* cubic CsGeI3 (Pm-3m): GW (G₀W₀@LDA) computed band gap 1.06 eV; vs measured: CsGeI3 (phase not stated): band gap = 1.6 eV (approximate value)
* lonsdaleite (carbon): PBE computed band gap 3.28 eV; vs measured: C (diamond, Fd-3m): band gap = 5.4 eV (298 K)
* trigonal Ge2Bi2Te5: HSE06@PBE computed band gap 0.97 eV
* Sr2NbSnO6 (strontium niobium tin oxide) (P4/mmm): WC computed band gap 0.00 eV
* intermetallic RbPdIn (F-43m), at p = 1.5 GPa: MS2 computed band gap 0.00 eV
* GeSi5N8 (Pm), -1.5% [010] uniaxial strain: PBE computed band gap 4.04 eV
* Cu3TeS3Cl (R3m), +1% biaxial strain in the (0001) plane: B3PW91 computed band gap 1.82 eV
* cubic perovskite lead titanate: WC computed band gap 1.56 eV
* BiAlO3 (bismuth aluminum oxide) (R3m), (0001)-plane biaxial strain: +2.4%: HSE06@PBE computed band gap 4.07 eV
* HfSiO4 (P-6m2): HSEsol computed band gap 6.38 eV; vs measured: HfSiO4 (amorphous): band gap = 6.0 eV
* HfZrO4 (HZO) (P-4m2), (001)-plane biaxial strain: +0.8%: HSE06@PBE computed band gap 6.16 eV
* Zn3SSeTe (P3m1), (0001)-plane biaxial strain: -1.5%: PBE computed band gap 0.26 eV